Calculated properties

| Compound | Case | Theory | Remark | Quadrupole coupling C_Q of ¹⁷O [MHz] |
|---|---|---|---|---|
| underdense amorphous InGaZnO₄ of density 5.53 g/cm³ | O atom (bonded to 2 In and 1 Ga; 3.24 Å from the defect) at an O vacancy holding one H (charge +1; as H on metal; the missing O was bonded to 2 In and 1 Ga; nearest metals In at 2.1 Å, In at 2.2 Å, Ga at 2.9 Å, Zn at 3.8 Å and Zn at 4.1 Å) | HSE06 on r2SCAN geometries | such values missed their lab check; a learned potential made the glass | 5.83 |